Simulation summary

- freestanding (100)-oriented ZrO2 thin film 6 cation layers thick, cut from the ferroelectric orthorhombic Pca2_1 phase, Ps ∥ c, 1×2 supercell, clean faces, 1 Hf-for-Zr substitution(s) per 51 Å², located in the surface cation layer: one-shot HSE06 on r2SCAN+rVV10 orbitals and geometries (remark: the same calculation in r2SCAN+rVV10 missed its lab check; the doped film is only metastable; the doped film is only metastable with the dopants in the middle) segregation energy from the film's middle (negative if favorable) 0.061 eV per Hf